Computed values

LuGaH4F2 (I4/mmm, #139) by GGA-PBEsol (remark: doubtful) → mean NN distance 1.821 Å
BaAgNaSe2 (Cmme, #67), with the lattice vectors of BaAgCuSe2 by HSE06 hybrid DFT → mean NN distance 2.696 Å, average distance from the Na site to its 2 nearest neighbors 2.520 Å
Ca3MgMo4O16 (C2, #5), [001], [010] shear strain component = +4.5% by r2SCAN meta-GGA → mean NN distance 1.886 Å, smallest first-neighbour distance of molybdenum 1.753 Å
Ag8Al (I4/mmm), on the lattice of Ag8Pb by r2SCAN meta-GGA → mean NN distance 2.930 Å, average distance from the Al site to its 12 nearest neighbors 2.939 Å